DFT results

Crystal, Space group, System, Method, Result
(101) Ba2La4Sb3O2 surface, I4/mmm, 4.8 Å thick film, r²SCAN, mean distance to the nearest neighbour 2.728 Å; distance between the film's outermost nuclei 4.101 Å; shortest distance between two atoms 2.186 Å
Fe2Te, P-3m1, "sheet, 2 layers", rVV10, mean distance to the nearest neighbour 2.452 Å; height between the outermost atoms 12.51 Å; mean spacing of the layers 7.833 Å
(010) WIrCo2 surface, Cmcm, 8.9 Å thick film, r²SCAN, mean distance to the nearest neighbour 2.495 Å; distance between the film's outermost nuclei 7.343 Å; shortest distance between two atoms 2.428 Å
(0001) V3Zn3Al surface, P6_3/m, 10.9 Å thick film, r²SCAN, mean distance to the nearest neighbour 2.609 Å; distance between the film's outermost nuclei 9.105 Å; shortest distance between two atoms 2.459 Å
Sr2HfPbO6, P21/c, "(010) surface, 8.8 Å film", HSE, mean distance to the nearest neighbour 2.115 Å; distance between the film's outermost nuclei 7.907 Å; shortest distance between two atoms 1.922 Å
(110) Sc5CoNi4 surface, P4/mmm, 6.6 Å thick film, GGA-PBEsol, mean distance to the nearest neighbour 2.601 Å; distance between the film's outermost nuclei 4.461 Å; shortest distance between two atoms 2.482 Å
(11-20) LiSn3BiTe5 surface, R3m, 6.6 Å thick film, HSE, mean distance to the nearest neighbour 2.830 Å; distance between the film's outermost nuclei 4.397 Å; shortest distance between two atoms 2.718 Å
K2SbBr5, C2, "(100) surface, 11.8 Å film", GGA-PBEsol, mean distance to the nearest neighbour 2.835 Å; distance between the film's outermost nuclei 9.925 Å; shortest distance between two atoms 2.574 Å